Relaxed structures from a DFT study of Ba on B's site in Al7BN8 (Cm)

They can include metastable forms and reference structures, such as a clean host or a free molecule. Learned potentials proposed many of the starting structures, and made any amorphous part.

A periodic cell (Al42B5BaN48, charge +3, net moment 2 μB), relaxed in DD-RSH-CAM with forces of up to 0.12 eV/Å left:
96
Lattice="9.7657 0 0.0055 4.8829 -9.1373 0.0027 -0.0177 0 -10.5579" pbc="T T T"
Al 4.853 -9.087 -10.536
N 7.981 -9.133 -10.489
Al 9.871 -9.133 -10.507
Al 5.007 -6.064 -10.518
Al 9.734 -6.074 -10.547
N 12.908 -6.048 -10.538
Al 9.845 -3.078 -10.546
Al 4.864 -3.025 -10.547
Al 2.325 -1.532 -9.874
Al 7.42 -1.539 -9.786
N 10.399 -7.571 -9.696
Al 12.242 -7.539 -9.692
N 5.568 -1.541 -9.707
N 10.245 -1.5 -9.663
N 5.496 -7.612 -9.621
Al 7.388 -7.578 -9.636
Al 2.474 -4.6 -9.628
N 10.361 -4.585 -9.62
N 5.47 -4.518 -9.618
Al 7.343 -4.509 -9.62
N 2.7 -1.851 -8.091
N 8.102 -7.334 -7.963
Al 4.857 -7.525 -7.888
Al 9.953 -7.524 -7.911
N 12.744 -7.352 -7.854
Al 9.783 -4.562 -7.864
N 7.737 -1.658 -7.855
Al 9.677 -1.563 -7.881
Al 5.668 -1.525 -7.859
N 3.029 -4.745 -7.777
Al 4.944 -4.572 -7.846
N 7.904 -4.352 -7.768
N 3.826 -1.53 -7.688
B 12.199 -6.075 -7.071
N 4.958 -9.118 -6.951
N 10.587 -9.02 -7.002
Al 12.549 -9.028 -7.018
N 5.548 -6.092 -6.987
Al 7.377 -5.964 -7.012
N 10.608 -6.022 -6.984
B 7.328 -3.116 -6.983
N 10.314 -3.039 -6.98
Al 2.337 -3.279 -6.932
N 5.775 -3.134 -6.936
Ba 7.598 -8.981 -6.197
N 12.769 -6.099 -5.373
N 7.877 -2.997 -5.383
Al 4.863 -6.074 -5.303
Al 9.873 -6.065 -5.256
Al 4.971 -3.03 -5.26
Al 9.725 -3.032 -5.273
Al 10.628 -9.096 -5.226
N 7.964 -6.075 -5.218
N 3.063 -3.029 -5.242
N 12.627 -9.111 -5.103
Al 14.508 -9.117 -5.13
Al 2.497 -4.623 -4.369
N 5.489 -4.595 -4.352
Al 7.368 -4.478 -4.399
N 10.384 -4.506 -4.354
N 5.457 -7.595 -4.308
N 10.379 -7.56 -4.307
N 5.484 -1.518 -4.335
N 10.324 -1.503 -4.311
Al 12.266 -7.503 -4.235
Al 7.374 -1.581 -4.245
Al 7.111 -6.937 -3.86
Al 2.252 -2.065 -3.937
N 7.903 -4.698 -2.556
Al 9.827 -4.57 -2.579
Al 4.95 -4.539 -2.571
N 12.782 -7.702 -2.453
Al 4.885 -7.628 -2.489
Al 9.852 -7.578 -2.533
N 3.027 -4.414 -2.54
Al 4.964 -1.51 -2.549
Al 9.773 -1.482 -2.482
N 7.902 -1.405 -2.462
N 7.957 -7.454 -2.378
N 3.063 -1.626 -2.41
N 5.544 -9.12 -1.688
Al 7.378 -9.097 -1.661
N 10.585 -9.115 -1.722
B 12.187 -9.096 -1.663
N 5.721 -6.083 -1.748
N 10.42 -6.05 -1.703
Al 12.244 -6.042 -1.66
Al 7.351 -3.073 -1.693
N 5.526 -3.043 -1.715
N 10.599 -3.032 -1.749
B 7.351 -6.037 -1.598
B 2.462 -3.106 -1.644
N 2.961 -3.083 -0.167
N 12.761 -9.089 -0.149
N 7.847 -6.031 -0.134
N 8.021 -3.081 -0.008

A periodic cell (Al42B5BaN48, charge +2, net moment 3 μB), relaxed in DD-RSH-CAM with forces of up to 0.11 eV/Å left:
96
Lattice="9.7657 0 0.0055 4.8829 -9.1373 0.0027 -0.0177 0 -10.5579" pbc="T T T"
Al 5.008 -6.075 -10.541
N 12.914 -6.104 -10.54
Al 9.902 -3.067 -10.542
N 8.036 -3.042 -10.543
Al 0.012 -0.012 -10.543
N 3.107 -0.014 -10.473
Al 5.001 -0.01 -10.547
Al 7.361 -7.537 -9.827
Al 2.508 -1.643 -9.752
N 10.401 -7.587 -9.712
Al 12.245 -7.601 -9.732
N 5.531 -1.555 -9.714
Al 7.363 -1.55 -9.722
N 5.498 -7.636 -9.599
Al 2.497 -4.637 -9.639
N 10.381 -4.599 -9.612
N 5.489 -4.545 -9.614
Al 7.368 -4.495 -9.642
N 10.381 -1.514 -9.603
N 8.173 -7.099 -8.149
N 3.26 -1.997 -8.117
Al 4.718 -7.497 -7.916
Al 10.06 -7.519 -7.919
Al 4.927 -4.592 -7.851
Al 5.059 -1.66 -7.94
Al 9.628 -1.656 -7.915
N 12.618 -7.511 -7.822
N 3.027 -4.848 -7.775
Al 9.838 -4.542 -7.847
N 7.928 -4.322 -7.791
N 7.764 -1.662 -7.82
Ba 7.387 -9.11 -7.043
N 5.541 -6.14 -7.003
B 12.194 -6.085 -6.984
N 10.603 -6.037 -6.964
Al 7.357 -5.87 -6.97
Al 2.509 -3.221 -7.016
N 5.731 -3.111 -6.975
B 7.309 -3.056 -6.99
N 10.431 -3.014 -6.995
N 0.073 -0.005 -7.003
N 5.361 -0.01 -6.994
Al 7.297 -0.028 -6.975
N 12.761 -6.116 -5.394
N 7.882 -3.049 -5.396
Al 4.882 -6.11 -5.271
N 7.989 -6.125 -5.261
N 3.11 -3.041 -5.266
Al 9.771 -3.045 -5.274
Al 9.881 -6.083 -5.236
Al 4.998 -3.07 -5.246
N 7.836 -0.011 -5.208
Al 5.056 -0.012 -5.139
Al 9.676 -0.01 -5.11
N 3.189 -0.01 -4.693
Al 2.498 -4.567 -4.375
N 5.503 -4.619 -4.365
Al 7.381 -4.587 -4.36
N 10.382 -4.536 -4.362
N 5.487 -7.622 -4.346
N 10.396 -7.586 -4.307
Al 12.243 -7.606 -4.312
N 5.518 -1.57 -4.31
Al 7.364 -1.555 -4.314
N 10.374 -1.532 -4.347
Al 7.352 -7.48 -4.164
Al 2.475 -1.685 -4.18
Al 4.97 -4.571 -2.584
Al 9.855 -4.58 -2.583
N 3.054 -4.463 -2.553
N 12.819 -7.755 -2.499
Al 4.958 -7.632 -2.536
Al 9.862 -7.588 -2.533
N 7.936 -4.695 -2.54
Al 4.98 -1.567 -2.538
Al 9.844 -1.522 -2.538
N 7.94 -1.399 -2.503
N 7.942 -7.444 -2.405
N 3.063 -1.707 -2.421
N 5.722 -6.094 -1.73
N 10.456 -6.071 -1.71
Al 12.287 -6.086 -1.703
B 7.364 -6.047 -1.706
B 2.483 -3.111 -1.706
N 5.572 -3.081 -1.709
Al 7.403 -3.061 -1.701
N 10.603 -3.059 -1.735
N 0.69 -0.008 -1.699
Al 2.523 -0.02 -1.675
N 5.717 -0.006 -1.741
B 7.361 -0.007 -1.725
N 7.88 -6.004 -0.178
N 2.986 -3.143 -0.207
N 7.906 -0.006 -0.143
Al 9.782 -6.064 -0.014
Al 4.884 -3.071 -0.01

A periodic cell (Al42B5BaN48, charge +1), relaxed in DD-RSH-CAM with forces of up to 0.11 eV/Å left:
96
Lattice="9.7657 0 0.0055 4.8829 -9.1373 0.0027 -0.0177 0 -10.5579" pbc="T T T"
Al 4.901 -9.133 -10.537
Al 5.01 -6.082 -10.534
N 12.909 -6.112 -10.54
Al 9.893 -3.07 -10.535
N 8.035 -3.046 -10.535
N 3.11 -0.015 -10.475
Al 5.006 -0.001 -10.547
Al 2.505 -1.651 -9.842
N 10.396 -7.593 -9.687
Al 12.242 -7.596 -9.693
Al 7.378 -7.529 -9.734
N 5.549 -1.553 -9.725
Al 7.382 -1.542 -9.727
N 5.492 -7.631 -9.6
Al 2.489 -4.652 -9.649
N 10.374 -4.599 -9.61
N 5.494 -4.545 -9.612
Al 7.378 -4.514 -9.624
N 10.397 -1.512 -9.589
N 3.354 -2.138 -8.197
N 8.086 -7.233 -8.057
Al 4.774 -7.497 -7.884
Al 9.913 -7.53 -7.901
Al 5.189 -1.651 -7.934
Al 9.621 -1.608 -7.888
N 12.662 -7.482 -7.805
N 3.036 -4.855 -7.801
Al 4.948 -4.593 -7.846
Al 9.818 -4.553 -7.842
N 7.922 -4.329 -7.764
N 7.76 -1.64 -7.811
Ba 2.481 -0.292 -7.199
N 5.054 -9.087 -6.978
N 5.537 -6.104 -6.982
N 10.599 -6.051 -6.969
B 12.186 -6.112 -6.987
Al 7.379 -5.958 -6.979
Al 2.496 -3.294 -6.988
N 5.744 -3.114 -6.962
B 7.327 -3.079 -6.969
N 10.437 -2.999 -7.002
N 5.383 -0.022 -6.996
Al 12.2 -9.122 -6.945
N 12.756 -6.097 -5.391
N 7.885 -3.031 -5.388
Al 4.883 -6.093 -5.261
N 3.109 -3.021 -5.277
Al 9.772 -3.026 -5.259
N 12.751 -9.133 -5.189
N 7.992 -6.09 -5.241
Al 9.872 -6.076 -5.233
Al 5.001 -3.052 -5.237
Al 9.81 -9.126 -5.14
Al 14.602 -9.113 -5.124
N 7.987 -9.119 -4.849
N 5.498 -4.595 -4.354
Al 7.381 -4.583 -4.357
Al 2.499 -4.548 -4.367
N 10.388 -4.523 -4.358
N 5.474 -7.586 -4.324
N 10.395 -7.58 -4.315
Al 12.239 -7.605 -4.314
N 5.506 -1.543 -4.319
Al 7.356 -1.523 -4.318
N 10.366 -1.522 -4.339
Al 7.37 -7.529 -4.225
Al 2.49 -1.584 -4.22
Al 4.97 -4.565 -2.58
Al 9.847 -4.573 -2.58
N 3.051 -4.464 -2.55
N 12.813 -7.751 -2.491
Al 4.96 -7.619 -2.538
Al 9.84 -7.579 -2.549
N 7.934 -4.677 -2.533
Al 4.966 -1.553 -2.55
Al 9.844 -1.511 -2.544
N 7.934 -1.39 -2.494
N 7.924 -7.42 -2.417
N 3.045 -1.714 -2.427
Al 7.409 -9.128 -1.689
N 10.592 -9.132 -1.738
B 12.241 -9.133 -1.724
N 5.712 -6.081 -1.72
B 7.365 -6.061 -1.701
N 10.444 -6.069 -1.704
Al 12.277 -6.091 -1.7
B 2.482 -3.098 -1.731
N 5.568 -3.067 -1.713
Al 7.4 -3.055 -1.7
N 10.599 -3.051 -1.725
N 0.69 0 -1.695
N 7.871 -6.017 -0.173
N 3.002 -3.164 -0.215
N 12.793 -9.135 -0.128
Al 9.768 -6.079 -0.001
Al 4.903 -3.075 -0.012

A periodic cell (Al42B5BaN48, charge +1), relaxed in DD-RSH-CAM with forces of up to 0.12 eV/Å left:
96
Lattice="9.7657 0 0.0055 4.8829 -9.1373 0.0027 -0.0177 0 -10.5579" pbc="T T T"
Al 5.002 -0.004 -10.551
Al 5.017 -6.084 -10.54
N 12.916 -6.113 -10.537
Al 9.888 -3.078 -10.537
N 8.028 -3.047 -10.537
Al 0.017 -0.001 -10.546
N 3.109 -0.002 -10.483
Al 2.481 -1.62 -9.836
N 10.417 -7.601 -9.708
Al 12.247 -7.604 -9.707
Al 7.393 -7.509 -9.749
N 5.523 -1.563 -9.717
Al 7.364 -1.547 -9.73
N 5.497 -7.638 -9.6
Al 2.484 -4.658 -9.644
N 10.369 -4.606 -9.607
N 5.495 -4.549 -9.611
Al 7.381 -4.52 -9.628
N 10.38 -1.516 -9.595
N 3.311 -2.084 -8.174
N 8.149 -7.139 -8.124
Al 4.751 -7.496 -7.905
Al 9.936 -7.494 -7.928
Al 5.192 -1.628 -7.916
Al 9.599 -1.649 -7.904
N 12.653 -7.484 -7.807
N 3.047 -4.831 -7.794
Al 4.957 -4.611 -7.843
Al 9.807 -4.567 -7.842
N 7.91 -4.308 -7.764
N 7.733 -1.631 -7.822
Ba 2.491 -0.084 -7.121
Al 12.16 -9.118 -6.952
N 5.55 -6.135 -6.989
B 12.2 -6.099 -6.988
N 10.619 -6.039 -6.968
Al 7.396 -5.943 -7
Al 2.481 -3.278 -6.97
N 5.725 -3.118 -6.965
B 7.311 -3.074 -6.973
N 10.425 -3.012 -7.001
N 0.072 -0.004 -6.994
N 5.354 -0.002 -6.987
N 12.772 -6.101 -5.391
N 7.883 -3.035 -5.399
Al 4.897 -6.106 -5.262
N 7.997 -6.107 -5.255
N 3.109 -3.025 -5.264
Al 9.772 -3.039 -5.261
Al 9.882 -6.084 -5.239
Al 4.998 -3.059 -5.234
N 7.868 0.001 -5.207
Al 9.824 -9.135 -5.105
Al 9.709 0 -5.101
N 3.145 0 -4.779
Al 2.504 -4.553 -4.361
N 5.502 -4.606 -4.359
Al 7.384 -4.593 -4.368
N 10.391 -4.533 -4.357
N 5.485 -7.607 -4.333
N 10.412 -7.577 -4.31
Al 12.248 -7.603 -4.316
N 5.524 -1.561 -4.315
Al 7.362 -1.534 -4.322
N 10.368 -1.538 -4.335
Al 7.386 -7.541 -4.213
Al 2.501 -1.592 -4.202
Al 4.971 -4.571 -2.582
Al 9.849 -4.58 -2.579
Al 4.963 -1.561 -2.552
N 12.818 -7.757 -2.493
Al 4.965 -7.625 -2.54
Al 9.845 -7.58 -2.549
N 7.936 -4.676 -2.548
N 3.053 -4.464 -2.539
Al 9.848 -1.523 -2.538
N 7.938 -1.393 -2.498
N 7.927 -7.412 -2.417
N 3.045 -1.732 -2.409
Al 7.413 -9.13 -1.698
N 5.714 -6.086 -1.729
B 7.371 -6.059 -1.709
N 10.45 -6.072 -1.702
Al 12.282 -6.095 -1.697
B 2.488 -3.098 -1.712
N 5.571 -3.074 -1.715
Al 7.403 -3.06 -1.705
N 10.601 -3.062 -1.72
N 0.693 -0.006 -1.701
N 5.71 -0.004 -1.746
B 7.36 -0.003 -1.732
N 7.866 -6.006 -0.198
N 2.997 -3.155 -0.182
N 7.91 -0.007 -0.136
Al 9.762 -6.085 -0.001
Al 4.9 -3.084 -0.019

A periodic cell (Al42B5BaN48, charge -1), relaxed in DD-RSH-CAM with forces of up to 0.12 eV/Å left:
96
Lattice="9.7657 0 0.0055 4.8829 -9.1373 0.0027 -0.0177 0 -10.5579" pbc="T T T"
Al 5.007 -0.002 -10.554
Al 5.017 -6.08 -10.541
N 12.916 -6.088 -10.541
N 8.034 -3.053 -10.544
Al 9.9 -3.061 -10.538
Al 0.036 -0.002 -10.541
N 3.114 -0.001 -10.496
Al 7.406 -7.509 -9.752
Al 2.524 -1.631 -9.753
N 10.429 -7.596 -9.728
Al 12.256 -7.586 -9.707
Al 7.374 -1.555 -9.71
N 5.546 -1.546 -9.731
N 5.505 -7.626 -9.611
Al 2.498 -4.622 -9.631
N 10.377 -4.597 -9.616
N 5.495 -4.544 -9.619
Al 7.381 -4.518 -9.628
N 10.389 -1.515 -9.608
N 8.201 -7.09 -8.167
N 3.319 -2.048 -8.168
Al 4.742 -7.54 -7.888
Al 9.981 -7.515 -7.926
Al 5.099 -1.626 -7.928
Al 9.625 -1.601 -7.886
N 12.635 -7.439 -7.838
N 3.028 -4.831 -7.78
Al 4.931 -4.586 -7.849
Al 9.815 -4.555 -7.845
N 7.913 -4.309 -7.776
N 7.752 -1.699 -7.842
Ba 2.47 0 -7.057
N 5.551 -6.128 -7.012
B 12.194 -6.09 -7.022
N 10.613 -6.032 -6.97
Al 7.402 -5.936 -7.028
Al 2.519 -3.203 -7.031
N 5.732 -3.11 -6.974
B 7.311 -3.05 -7.024
N 10.434 -3.012 -7.01
N 5.441 -0.002 -6.99
Al 7.465 -0.001 -6.965
N 9.744 -0.002 -7.018
N 12.781 -6.105 -5.386
N 7.899 -3.034 -5.389
Al 4.903 -6.113 -5.282
N 7.995 -6.113 -5.268
Al 9.884 -6.08 -5.25
Al 5.002 -3.061 -5.253
N 3.113 -3.028 -5.271
Al 9.786 -3.027 -5.279
Al 9.673 -0.002 -5.185
Al 5.001 -0.002 -5.131
N 7.828 -0.002 -5.14
N 3.214 -0.001 -4.707
N 5.493 -7.621 -4.354
Al 2.507 -4.553 -4.387
N 5.508 -4.611 -4.367
Al 7.39 -4.588 -4.385
N 10.39 -4.529 -4.364
N 10.377 -1.52 -4.351
N 10.413 -7.558 -4.304
Al 12.246 -7.597 -4.307
N 5.531 -1.583 -4.307
Al 7.364 -1.543 -4.31
Al 7.397 -7.55 -4.211
Al 2.515 -1.59 -4.214
Al 4.969 -7.626 -2.56
Al 9.841 -7.579 -2.553
N 7.936 -4.67 -2.557
Al 4.968 -4.567 -2.591
Al 9.851 -4.574 -2.588
N 3.054 -4.47 -2.56
Al 4.958 -1.562 -2.557
Al 9.853 -1.515 -2.558
N 12.825 -7.745 -2.482
N 7.943 -1.395 -2.485
N 7.925 -7.402 -2.413
N 3.042 -1.738 -2.416
N 5.714 -0.002 -1.753
N 5.71 -6.084 -1.738
B 7.371 -6.054 -1.711
N 10.447 -6.066 -1.704
Al 12.283 -6.083 -1.699
B 2.488 -3.086 -1.713
N 5.565 -3.074 -1.707
Al 7.4 -3.057 -1.702
N 10.594 -3.057 -1.735
N 0.696 -0.001 -1.71
Al 2.535 -0.001 -1.7
B 7.369 -0.002 -1.72
N 7.867 -6 -0.211
N 2.984 -3.141 -0.213
N 7.924 -0.001 -0.132
Al 9.764 -6.08 0.006
Al 4.882 -3.062 0.003

A periodic cell (Al42B5BaN48, net moment 1 μB), relaxed in DD-RSH-CAM with forces of up to 0.20 eV/Å left:
96
Lattice="9.7657 0 0.0055 4.8829 -9.1373 0.0027 -0.0177 0 -10.5579" pbc="T T T"
Al 5.021 -6.073 -10.545
N 12.92 -6.1 -10.538
Al 9.904 -3.068 -10.542
N 8.038 -3.042 -10.54
Al 0.033 -0.002 -10.546
N 3.115 -0.002 -10.488
Al 7.408 -7.504 -9.76
Al 2.527 -1.637 -9.763
N 10.429 -7.595 -9.72
Al 12.256 -7.599 -9.714
N 5.547 -1.545 -9.724
Al 7.373 -1.542 -9.718
N 5.505 -7.627 -9.608
Al 2.501 -4.629 -9.634
N 10.38 -4.599 -9.613
N 5.497 -4.542 -9.616
Al 7.385 -4.512 -9.63
N 10.39 -1.513 -9.605
N 8.177 -7.088 -8.161
N 3.3 -2.059 -8.166
Al 4.745 -7.485 -7.915
Al 9.945 -7.496 -7.937
Al 9.625 -1.654 -7.913
Al 5.067 -1.647 -7.941
N 12.652 -7.499 -7.818
N 3.034 -4.851 -7.777
Al 4.937 -4.576 -7.848
Al 9.821 -4.565 -7.845
N 7.92 -4.292 -7.772
N 7.767 -1.64 -7.822
Ba 2.461 -0.002 -7.078
N 5.552 -6.119 -7.005
B 12.201 -6.093 -6.995
N 10.622 -6.047 -6.971
Al 7.402 -5.923 -7.021
Al 2.521 -3.221 -7.025
N 5.741 -3.096 -6.974
B 7.318 -3.049 -6.997
N 10.436 -3.018 -7.004
N 0.062 -0.001 -7.006
N 5.362 -0.003 -6.994
Al 7.273 -0.001 -6.969
N 12.779 -6.106 -5.39
N 7.897 -3.033 -5.392
Al 4.902 -6.103 -5.275
N 7.999 -6.11 -5.267
N 3.117 -3.03 -5.271
Al 9.785 -3.037 -5.273
Al 9.887 -6.086 -5.247
Al 5.005 -3.055 -5.249
N 7.864 -0.002 -5.211
Al 4.953 -0.001 -5.115
Al 9.702 -0.001 -5.11
N 3.173 -0.001 -4.729
Al 2.509 -4.552 -4.381
N 5.511 -4.605 -4.367
Al 7.392 -4.588 -4.378
N 10.394 -4.535 -4.365
N 5.493 -7.607 -4.343
N 10.418 -7.574 -4.312
Al 12.253 -7.602 -4.322
N 5.535 -1.566 -4.315
Al 7.37 -1.538 -4.324
N 10.377 -1.532 -4.342
Al 7.398 -7.541 -4.207
Al 2.515 -1.599 -4.209
Al 9.849 -7.58 -2.552
N 7.941 -4.67 -2.555
Al 4.973 -4.565 -2.59
Al 9.856 -4.576 -2.587
N 3.059 -4.471 -2.559
Al 4.967 -1.561 -2.555
N 12.827 -7.752 -2.499
Al 4.972 -7.62 -2.547
Al 9.856 -1.52 -2.544
N 7.946 -1.389 -2.501
N 7.932 -7.405 -2.413
N 3.049 -1.736 -2.416
N 5.718 -0.001 -1.752
N 5.716 -6.081 -1.736
B 7.379 -6.052 -1.711
N 10.455 -6.069 -1.706
Al 12.289 -6.086 -1.702
B 2.496 -3.089 -1.714
N 5.572 -3.071 -1.71
Al 7.407 -3.054 -1.704
N 10.599 -3.059 -1.733
N 0.7 -0.001 -1.708
Al 2.539 -0.002 -1.697
B 7.371 -0.001 -1.731
N 7.872 -5.996 -0.211
N 2.989 -3.145 -0.214
N 7.925 -0.001 -0.143
Al 9.77 -6.079 0
Al 4.888 -3.062 -0.003
Al 5.026 -0.001 0.003
